DFT results

Within DFT-PBEsol, interstitial B at the Σ7 (321)[-111] symmetric tilt grain boundary in bcc W (1 B/(0.38 nm² GB), tension ⊥ GB, T = 0 K, fixed lateral cell, 60-site bicrystal, min. width 5.5 Å, GB–GB distance 13 Å, ε vs. clean bicrystal length, tension > 0) (remark: not fully relaxed) is found to have a normal stress (at 16.5% strain) of 25.2 GPa and a normal stress (at 18% strain) of 25.8 GPa. Within DFT-r2SCAN, a perfect crystal of bcc Mo (0 K tensile loading normal to (114), laterally clamped and unsheared, slip excluded by the minimal cell, tension-positive convention) is found to have a normal stress (at 30% strain) of 41.5 GPa and a normal stress (at 33% strain) of 41.2 GPa. Within RPBE, the Σ3 (111)[1-10] symmetric tilt grain boundary in fcc Cu (uniaxial strain along the GB normal at 0 K with no lateral strain, 12-site bicrystal supercell, shortest dimension 2.5 Å, 12 Å between GBs, E_cut = 450 eV, zero strain at the clean bicrystal length, positive in tension) is found to have a normal stress (at 0% strain) of -1.0 GPa, a normal stress (at 3% strain) of 5.3 GPa, a normal stress (at 6% strain) of 9.9 GPa, a normal stress (at 9% strain) of 13.1 GPa, a normal stress (at 12% strain) of 15.6 GPa and a normal stress (at 15% strain) of 17.4 GPa.